First-principles data

crystal  system  functional  remark  result
surface reaction CHCHCHCHCCHCH_ads → CHCHCCHCHCHC_ads + H_ads on NiSi(010) terminated by both Ni and Si atoms (axis convention b < a < c)  -  optB88-vdW//rev-vdW-DF2  the same calculation in rev-vdW-DF2 missed its lab check  barrier height from the adsorbed reactant to the transition state 1.08 eV
bond scission of adsorbed CH<sub>2</sub>CHCH<sub>2</sub>O that gives CH<sub>2</sub>CHCH<sub>2</sub>* and O* on nickel (111)  -  optB88-vdW//rev-vdW-DF2  the same calculation in rev-vdW-DF2 missed its lab check  barrier height from the adsorbed reactant to the transition state 0.47 eV
decomposition of surface-bound BH<sub>3</sub> to surface-bound BH<sub>2</sub> and H on Mo(321) with 3.0 coadsorbed (CH<sub>3</sub>)<sub>3</sub>CN per nm²  1.67 nm² cell  rev-vdW-DF2  this method missed its lab check on clean surfaces' barriers; the layer rearranges into a lower form than its reference; the layer has a lower arrangement that the search missed; counts from the reactant's rearranged layer; the search may have missed a lower arrangement of the layer  barrier height from the adsorbed reactant to the transition state 0.01 eV; reverse activation barrier from the separately adsorbed products 0.71 eV
SiH<sub>3</sub>N(CH<sub>3</sub>)<sub>2</sub>* dissociation to SiH<sub>2</sub>N(CH<sub>3</sub>)<sub>2</sub>* and H* on N(CH<sub>3</sub>)<sub>2</sub>-precovered (3.7 nm⁻²), Si-terminated C54-TiSi<sub>2</sub>(111)  1.36 nm² cell  RPBE//rev-vdW-DF2  an adsorbed state may be short-lived; it may split as it lands; the layer rearranges into a higher form than its reference, and a lower one may exist; the reactant is unbound in this method, so this means little  barrier height from the adsorbed reactant to the transition state 1.31 eV
reaction SiH(CH<sub>3</sub>)<sub>3</sub>* → Si(CH<sub>3</sub>)<sub>3</sub>* + H* on Ir(111) precovered with 1.9 hfac per nm²  1.61 nm² cell, hfac: hexafluoroacetylacetonate  r2SCAN+rVV10//rev-vdW-DF2  the same calculation in rev-vdW-DF2 missed its lab check on clean surfaces' barriers; the top lies below the separated reactants or products  barrier height from the adsorbed reactant to the transition state -0.03 eV
reaction Ni(acac)* → Ni(CH3C(O)CHC(CH2)O)* + H* on Al-terminated Ni2Al3(10-11)  acac: acetylacetonate  RPBE//rev-vdW-DF2  the barrier may be too low, as DFT didn't follow the whole path  barrier height from the adsorbed reactant to the transition state 0.35 eV
reaction Al(CH<sub>3</sub>)<sub>2</sub>* → Al(CH<sub>3</sub>)* + CH<sub>3</sub>* on Al-terminated D0₂₃-ZrAl<sub>3</sub>(110)  -  RPBE//rev-vdW-DF2  -  barrier height from the adsorbed reactant to the transition state 0.00 eV
the reaction Hf(NH3)Cp2Cl2* → Hf(HCl)(NH2)Cp2Cl* on Hf/N-terminated HfN(100)  -  rev-vdW-DF2  this method missed its lab check; the barrier may be far too high, as the path may not begin at the reactant's lowest pose; only an estimate, as no saddle converged  barrier height from the adsorbed reactant to the transition state 2.07 eV
reaction Ru(EtCp)2* → Ru(EtCp)* + (EtCp)* on Al-terminated RuAl(100) precovered with 4.3 C2H5 per nm²  1.61 nm² cell  r2SCAN+rVV10//rev-vdW-DF2  the same calculation in rev-vdW-DF2 missed its lab check on clean surfaces' barriers; the saddle has no imaginary mode on a rigid slab; DFT didn't follow the whole path  barrier height from the adsorbed reactant to the transition state 2.64 eV; transition-state energy relative to the gas-phase reactant 1.90 eV
reaction Ru(Me-amd)2(CO)2* → Ru(Me-amd)2(CO)* + CO* on Ru(10-15) precovered with 5.9 O per nm²  1.69 nm² cell, Me-amd: N,N'-dimethylacetamidinate  optB88-vdW//rev-vdW-DF2  the same calculation in rev-vdW-DF2 missed its lab check on clean surfaces' barriers; the layer rearranges into a higher form than its reference, and a lower one may exist; the search may have missed a lower arrangement of the layer; only an estimate, as no saddle converged  barrier height from the adsorbed reactant to the transition state 0.55 eV; transition-state energy relative to the gas-phase reactant -3.38 eV
the reaction MoOCl* → MoO* + Cl* on Si-terminated Mo3Si(110) precovered with 14.8 Si per nm²  1.35 nm² cell  RPBE//rev-vdW-DF2  an adsorbed state may be short-lived; the layer has a lower arrangement that the search missed; the surface itself rearranges  barrier height from the adsorbed reactant to the transition state 0.39 eV
cyclo[C(O)CHCH<sub>2</sub>CHCHCHCHCH]* → cyclo[C(O)CCH<sub>2</sub>CHCHCHCHCH]* + H* on Rh(100)  -  r2SCAN+rVV10//rev-vdW-DF2  the same calculation in rev-vdW-DF2 missed its lab check  barrier height from the adsorbed reactant to the transition state 1.03 eV
surface reaction SiH<sub>2</sub>CH<sub>3</sub>_ads → SiHCH<sub>3</sub>_ads + H_ads on tetragonal MoSi<sub>2</sub>(110) terminated by both Mo and Si atoms  -  RPBE//rev-vdW-DF2  -  barrier height from the adsorbed reactant to the transition state 0.29 eV
reaction SiHCl3* → SiCl3* + H* on Si-terminated PtSi(011) (axes b < a < c) precovered with 3.8 CH2CHCH2 per nm²  1.58 nm² cell  RPBE//rev-vdW-DF2  the barrier may be too high, as the path starts above the reactants' lowest state; the reactant is unbound in this method, so this means little  barrier height from the adsorbed reactant to the transition state 1.33 eV
CH<sub>3</sub>CNCH<sub>3</sub>* → CH<sub>3</sub>N* + CH<sub>3</sub>C* on Al-terminated NiAl(100)  -  r2SCAN+rVV10//rev-vdW-DF2  the same calculation in rev-vdW-DF2 missed its lab check  barrier height from the adsorbed reactant to the transition state 0.98 eV
reaction Hf(CH3)2Cp2* → Hf(CH3)Cp2* + CH3* on Si-terminated HfSi(210) (axes b < c < a)  -  optB88-vdW//rev-vdW-DF2  the same calculation in rev-vdW-DF2 missed its lab check; the barrier may be too low, as DFT didn't follow the whole path  barrier height from the adsorbed reactant to the transition state 0.75 eV; transition-state energy relative to the gas-phase reactant -0.62 eV
reaction Al(CH3CH(CH2)CH3)2(dmap)* → Al(CH3CH(CH2)CH3)2* + dmap* on Al/Cu-terminated η2-CuAl(001) (axes b < c < a)  dmap: 1-dimethylamino-2-propoxide  optB88-vdW//rev-vdW-DF2  the same calculation in rev-vdW-DF2 missed its lab check; the barrier may be far too high, as the path may not begin at the reactant's lowest pose  barrier height from the adsorbed reactant to the transition state 1.45 eV; transition-state energy relative to the gas-phase reactant -1.06 eV
dissociation of adsorbed cyclo[C(CH<sub>3</sub>)(SiCl<sub>3</sub>)CHCHCHCH] into adsorbed MeCp and adsorbed SiCl<sub>3</sub> on Si-terminated ZrSi<sub>2</sub>(021), with axes c < a < b  -  optB88-vdW//rev-vdW-DF2  the same calculation in rev-vdW-DF2 missed its lab check; further bonds break past the saddle  barrier height from the adsorbed reactant to the transition state 1.33 eV; transition-state energy relative to the gas-phase reactant 0.16 eV
bond scission of adsorbed CHCHCHC that gives CCHCHC* and H* on platinum (111)  -  r2SCAN+rVV10//rev-vdW-DF2  the same calculation in rev-vdW-DF2 missed its lab check  barrier height from the adsorbed reactant to the transition state 0.29 eV
CH<sub>2</sub>CCC* → CH<sub>2</sub>C* + C2* on Co/Si-terminated CoSi<sub>2</sub>(110)  -  r2SCAN+rVV10//rev-vdW-DF2  the same calculation in rev-vdW-DF2 missed its lab check; the barrier may be too low, as DFT didn't follow the whole path  barrier height from the adsorbed reactant to the transition state 1.70 eV
the reaction Cu(hfac)(cod)* → Cu(CF3C(O)CC(CF3)O)(cod)* + H* on Al-terminated θ-CuAl2(001) precovered with 15.9 Al per nm²  1.83 nm² cell, cod: 1,5-cyclooctadiene, hfac: hexafluoroacetylacetonate  RPBE//rev-vdW-DF2  the surface itself rearranges  barrier height from the adsorbed reactant to the transition state 2.69 eV; transition-state energy relative to the gas-phase reactant 1.83 eV
the reaction CH2CHCH2* → CH2CCH2* + H* on Si-terminated NiSi2(111) precovered with 15.6 Ni per nm²  1.15 nm² cell  rev-vdW-DF2  this method missed its lab check on clean surfaces' barriers  barrier height from the adsorbed reactant to the transition state 1.04 eV; reverse activation barrier from the separately adsorbed products 0.15 eV; transition-state energy relative to that on the clean surface, both referenced to the gas phase -0.09 eV